Within r2SCAN+rVV10, an F atom (bonded to 2 Ti of the surface) of reacted NF3 (split into NO (with O from the slab, with no bond to the surface) and 3 × F (on Ti)) on bare anatase TiO2(101) (coverage 0.86 per nm²) (remark: other products may be lower) is found to have a shortest bond length F-Ti (to the surface) of 1.99 Å, a longest bond length F-Ti (to the surface) of 2.12 Å and a height above the adsorbate-free surface's top heavy atom of 0.0 Å.